Computed values

- InGa3P4 (space group P3m1), (10-10) plane strained biaxially by -2%: GAM hole effective mass m_h* harmonically averaged over directions 0.373 m0
- RbK5P2 (space group P3m1): PBEsol+D3(BJ) (remark: doubtful: the gap is so narrow that the bands may be inverted) hole effective mass m_h* harmonically averaged over directions 1.546 m0